Relaxed structures from a DFT study of BCl3 adsorbed on fluorinated wurtzite ZnO(0001), with 5.6 bridging F per nm²

They can include metastable forms and reference structures, such as a clean host or a free molecule. Learned potentials proposed many of the starting structures, and made any amorphous part.

A slab (BCl3F6H6O48Zn48), relaxed in r2SCAN+rVV10 with the first 54 atoms held:
112
Lattice="11.174 0 0 -5.587 9.677 0 0 0 32" pbc="T T F"
H 0.863 1.576 5
H 6.45 1.576 5
H 0.863 4.802 5
H 6.45 4.801 5
H 0.863 8.027 5
H 6.45 8.027 5
O 0.86 1.577 5.964
O 6.447 1.577 5.964
O 3.672 3.197 5.997
O 9.259 3.197 5.997
O 0.86 4.803 5.964
O 6.447 4.803 5.964
O -1.915 6.423 5.997
O 3.672 6.423 5.997
O 0.86 8.028 5.964
O 6.447 8.029 5.964
O -1.915 9.648 5.997
O 3.672 9.649 5.997
Zn 4.475 1.585 6.592
Zn 10.062 1.585 6.592
Zn 1.898 3.19 6.626
Zn 7.486 3.19 6.626
Zn -1.112 4.81 6.592
Zn 4.475 4.81 6.592
Zn -3.688 6.416 6.626
Zn 1.899 6.416 6.626
Zn -1.112 8.036 6.592
Zn 4.475 8.036 6.592
Zn -3.688 9.642 6.626
Zn 1.898 9.642 6.626
O 4.606 1.587 8.586
O 10.193 1.587 8.586
O 1.752 3.179 8.559
O 7.339 3.179 8.559
O -0.981 4.812 8.586
O 4.606 4.812 8.586
O 1.752 6.405 8.559
O 7.339 6.405 8.559
O -0.981 8.038 8.586
O 4.606 8.038 8.586
O -3.836 9.63 8.559
O 1.752 9.63 8.559
Zn 3.638 3.2 9.166
Zn 9.225 3.2 9.166
Zn -1.949 6.425 9.166
Zn 3.638 6.425 9.166
Zn -1.949 9.651 9.166
Zn 3.638 9.651 9.166
Zn 0.864 1.565 9.272
Zn 6.451 1.565 9.272
Zn 0.864 4.791 9.272
Zn 6.451 4.79 9.272
Zn 0.864 8.016 9.272
Zn 6.451 8.016 9.272
O 3.591 3.216 11.115
O -1.945 6.377 11.136
O 3.62 6.446 11.118
O -1.994 9.661 11.139
O 6.413 1.594 11.218
O 9.206 3.187 11.154
O 0.899 4.831 11.216
O 6.469 4.788 11.204
O 6.455 7.984 11.25
O 0.86 8.058 11.198
O 3.595 9.639 11.155
O 0.877 1.555 11.255
Zn 10.136 1.567 11.742
Zn 4.558 4.821 11.71
Zn -1.035 8.031 11.685
Zn 4.519 1.62 11.772
Zn -0.98 4.779 11.778
Zn 4.541 8.026 11.796
Zn 1.798 3.219 11.905
Zn 7.362 3.18 11.905
Zn 7.414 6.36 11.894
Zn 1.807 6.466 11.889
Zn -3.797 9.59 11.9
Zn 1.748 9.667 11.897
O 4.581 4.86 13.614
O -1.108 8.034 13.612
O 10.156 1.533 13.728
O 4.371 1.681 13.705
O -0.88 4.697 13.739
O 1.832 6.64 13.82
O 4.537 8.072 13.762
O 7.281 0.065 13.863
O 1.732 3.199 13.879
O 7.384 3.164 13.872
O 7.521 6.284 13.88
O -3.832 9.509 13.96
Zn 0.856 1.541 14.206
Zn 9.257 3.167 14.306
Zn -1.751 6.346 14.303
Zn 3.564 9.643 14.312
Zn -1.887 9.656 14.31
Zn 6.375 7.808 14.375
Zn 6.193 1.635 14.537
Zn 3.645 3.371 14.503
Zn 6.319 4.757 14.519
Zn 3.696 6.376 14.493
Zn 0.67 8.114 14.494
Zn 0.968 4.99 14.552
F 5.523 6.443 15.64
F -0.189 6.463 15.624
F -0.31 9.651 15.625
F 5.416 3.215 15.66
F 2.729 4.896 15.661
F 0.432 1.326 16.331
Cl 9.222 0.115 16.697
Cl -1.496 3.183 16.667
B -0.693 1.5 17.139
Cl -0.33 1.465 18.877

A slab (BCl3F6H6O48Zn48), relaxed in r2SCAN+rVV10 with the first 54 atoms held:
112
Lattice="11.174 0 0 -5.587 9.677 0 0 0 32" pbc="T T F"
H 0.863 1.576 5
H 6.45 1.576 5
H 0.863 4.802 5
H 6.45 4.801 5
H 0.863 8.027 5
H 6.45 8.027 5
O 0.86 1.577 5.964
O 6.447 1.577 5.964
O 3.672 3.197 5.997
O 9.259 3.197 5.997
O 0.86 4.803 5.964
O 6.447 4.803 5.964
O -1.915 6.423 5.997
O 3.672 6.423 5.997
O 0.86 8.028 5.964
O 6.447 8.029 5.964
O -1.915 9.648 5.997
O 3.672 9.649 5.997
Zn 4.475 1.585 6.592
Zn 10.062 1.585 6.592
Zn 1.898 3.19 6.626
Zn 7.486 3.19 6.626
Zn -1.112 4.81 6.592
Zn 4.475 4.81 6.592
Zn -3.688 6.416 6.626
Zn 1.899 6.416 6.626
Zn -1.112 8.036 6.592
Zn 4.475 8.036 6.592
Zn -3.688 9.642 6.626
Zn 1.898 9.642 6.626
O 4.606 1.587 8.586
O 10.193 1.587 8.586
O 1.752 3.179 8.559
O 7.339 3.179 8.559
O -0.981 4.812 8.586
O 4.606 4.812 8.586
O 1.752 6.405 8.559
O 7.339 6.405 8.559
O -0.981 8.038 8.586
O 4.606 8.038 8.586
O -3.836 9.63 8.559
O 1.752 9.63 8.559
Zn 3.638 3.2 9.166
Zn 9.225 3.2 9.166
Zn -1.949 6.425 9.166
Zn 3.638 6.425 9.166
Zn -1.949 9.651 9.166
Zn 3.638 9.651 9.166
Zn 0.864 1.565 9.272
Zn 6.451 1.565 9.272
Zn 0.864 4.791 9.272
Zn 6.451 4.79 9.272
Zn 0.864 8.016 9.272
Zn 6.451 8.016 9.272
O 3.586 3.216 11.116
O -1.944 6.372 11.138
O 3.619 6.447 11.119
O -1.995 9.659 11.138
O 0.882 1.556 11.243
O 6.408 1.592 11.215
O 9.207 3.188 11.154
O 0.898 4.826 11.22
O 6.465 4.793 11.202
O 6.457 7.985 11.249
O 0.858 8.054 11.199
O 3.598 9.644 11.17
Zn 10.155 1.58 11.743
Zn 4.554 4.819 11.711
Zn -1.04 8.029 11.686
Zn 4.512 1.621 11.77
Zn -0.979 4.777 11.788
Zn 4.55 8.02 11.791
Zn 1.793 3.208 11.917
Zn 7.359 3.182 11.892
Zn 7.415 6.361 11.896
Zn 1.806 6.461 11.889
Zn -3.8 9.6 11.908
Zn 1.735 9.666 11.887
O 4.579 4.862 13.614
O -1.103 8.029 13.613
O 10.178 1.551 13.732
O 4.372 1.681 13.703
O -0.882 4.689 13.754
O 1.836 6.641 13.821
O 4.546 8.069 13.772
O 7.278 0.065 13.87
O 1.73 3.191 13.882
O 7.37 3.162 13.852
O 7.524 6.28 13.882
O -3.826 9.508 13.941
Zn 3.566 9.652 14.171
Zn 0.857 1.541 14.346
Zn 9.242 3.166 14.304
Zn -1.749 6.343 14.308
Zn -1.889 9.653 14.303
Zn 6.393 7.814 14.384
Zn 6.188 1.642 14.536
Zn 3.641 3.37 14.499
Zn 6.318 4.756 14.514
Zn 0.976 4.984 14.546
Zn 3.698 6.373 14.501
Zn 0.67 8.108 14.505
F -0.184 6.459 15.627
F 5.528 6.45 15.64
F -0.312 9.651 15.621
F 5.415 3.22 15.659
F 2.732 4.896 15.664
F 9.28 0.389 16.318
Cl 0.641 1.235 16.71
Cl 9.322 3.065 16.69
B 9.936 1.301 17.141
Cl 9.702 0.991 18.874
